Simulation summary

compound	symmetry	functional	result
hexagonal MgAl₃	P6₃/mmc	r2SCAN	nearest neighbours (Al–Al) 2.81 Å; nearest neighbours (Mg–Al) 2.91 Å
C10H12N2OS2	P-1	r2SCAN+rVV10	field gradient Vzz (O) 17.1 ×10²¹ V/m²; field gradient's asymmetry (O) 0.67; quadrupole coupling size (O) 10.6 MHz; highest NQR line (O) 2.95 MHz
monoclinic Sc₃Nb₂WC₆	C2/m	r2SCAN	mean interband ε2 from 800 to 2500 nm 14
triclinic TaP₄S₅Cl₅	P1̄	r2SCAN+SOC	valence spin splitting 0.00 meV; valence spin splitting coefficient α 0.00 eV Å; conduction spin splitting 0.00 meV; conduction spin splitting coefficient α 0.00 eV Å